CoRh2S4 (#227) by r2SCAN => E_f -0.56 eV per atom
Al2SnSe (#122) by HSE06 => E_f -0.31 eV per atom
ordered ZrIn0.5Al0.5 (#123) by PBEsol => E_f -0.44 eV per atom
BaMg2P2O8 (#147) by PBEsol => E_f -2.81 eV per atom
Mg4Zn3CdTe8 (C2) by r2SCAN+D3(BJ) (remark: doubtful: it includes the strain energy of another functional's geometry) => E_f -0.77 eV per atom
RhNi2Zn3 (#123) by MACE-MPA-0 (machine-learned potential) => E_f -0.30 eV per atom
BaCuAs (#109) by HSE06 => E_f -0.88 eV per atom
ordered InP0.75As0.25 (#156) by r2SCAN => E_f -0.37 eV per atom